First-principles data

Task: estimate the rVV10 result for TiCoGe in P-62m, no. 189.
Answer: volume 14 Å^3/atom

Task: estimate the AM05 result for AlN in Fm-3m, no. 225 ((001) plane strained biaxially by -2.4%).
Answer: static dielectric constant 18
Measurements on unstrained AlN (2H, P63mc) find a static permittivity of 8.5.